Simulation summary

r²SCAN gives a (100)-oriented As₄Mg₂SiSn surface (space group I4̄, no. 82) (6.0 Å film) a theoretical band-gap energy of 1.27 eV.
HISS predicts that a (112̄0)-oriented FeINaO₆ surface (space group P312, no. 149) (5.0 Å film) has a theoretical band-gap energy of 3.74 eV.